DFT results

crystal; theory; remark; result
melt-quenched amorphous S-Se-Ge-Si (33 at.% Se, 25 at.% Ge and 8 at.% Si, balance S); r2SCAN+rVV10; a learned potential made the glass; "average Z*(Ge) 2.43 e; average Z*(S) -1.33 e; average Z*(Se) -1.03 e; average Z*(Si) 2.38 e"
melt-quenched amorphous HZO (Zr:Hf = 64:36); r2SCAN+rVV10; a learned potential made the glass; "average Z*(Hf) 5.07 e; average Z*(O) -2.55 e; average Z*(Zr) 5.13 e"
melt-quenched amorphous Al-B-Y-O (cation ratio Al:B:Y = 56:22:22); r2SCAN+rVV10; a learned potential made the glass; "average Z*(Al) 2.76 e; average Z*(B) 2.20 e; average Z*(O) -1.89 e; average Z*(Y) 3.63 e"
melt-quenched amorphous lanthanum silicon oxide (La₀.₈₁Si₀.₁₉O₁.₅₉₅); r2SCAN+rVV10; a learned potential made the glass; "average Z*(La) 4.04 e; average Z*(O) -2.43 e; average Z*(Si) 3.12 e"
melt-quenched amorphous Se-Sb-Sn (17 at.% Sb and 5 at.% Sn, balance Se); r2SCAN+rVV10; a learned potential made the glass; "average Z*(Sb) 2.72 e; average Z*(Se) -0.78 e; average Z*(Sn) 3.09 e"
melt-quenched amorphous tantalum titanium niobium oxide (Ta₀.₇₇Ti₀.₁₆Nb₀.₀₇O₂.₄₂); r2SCAN+rVV10; a learned potential made the glass; "average Z*(Nb) 6.05 e; average Z*(O) -2.56 e; average Z*(Ta) 6.43 e; average Z*(Ti) 5.22 e"
melt-quenched amorphous Se-As (33 at.% As, balance Se); r2SCAN+rVV10; a learned potential made the glass; "average Z*(As) 1.71 e; average Z*(Se) -0.84 e"
amorphous Ta88La12 oxide; r2SCAN+rVV10; a learned potential made the glass; "average Z*(La) 4.50 e; average Z*(O) -2.46 e; average Z*(Ta) 6.06 e"
a-SiO₂–La₂O₃–B₂O₃–GeO₂ (62.5 mol% SiO₂, 13.1 mol% La₂O₃, 11.9 mol% B₂O₃, 12.5 mol% GeO₂); r2SCAN+rVV10; a learned potential made the glass; "average Z*(B) 2.29 e; average Z*(Ge) 3.34 e; average Z*(La) 3.93 e; average Z*(O) -1.80 e; average Z*(Si) 3.31 e"
melt-quenched amorphous boron silicon yttrium oxide (B₀.₅₅Si₀.₂₄Y₀.₂₁O₁.₆₂); r2SCAN+rVV10; a learned potential made the glass; "average Z*(B) 2.27 e; average Z*(O) -1.74 e; average Z*(Si) 3.31 e; average Z*(Y) 3.63 e"
melt-quenched amorphous titanium lead oxide (Ti₀.₆₁Pb₀.₃₉O₁.₆₁); r2SCAN+rVV10; a learned potential made the glass; "average Z*(O) -2.64 e; average Z*(Pb) 3.29 e; average Z*(Ti) 4.87 e"
melt-quenched amorphous ITZO (Zn:Sn:In = 42:37:21); r2SCAN+rVV10; a learned potential made the glass; "average Z*(In) 3.28 e; average Z*(O) -2.10 e; average Z*(Sn) 4.03 e; average Z*(Zn) 2.17 e"